First-principles data

With DFT (r2SCAN), we obtain for Cu at infinite dilution in Hf6CN2 (P-31m) an E_sol(Cu) at the solubility limit of 2.30 eV, a V(cell with one Cu solute) − V(pristine cell) of 8.6 Å^3 and a change in heat of solution ΔH_sol on going from the elemental reference to saturation of 0.54 eV.